iron pyrite (ferrous disulfide), (0 0 1) slab, thickness t = 10.7 Å / DFT-PBEsol (remark: doubtful) / theoretical smallest direct gap: 0.648 eV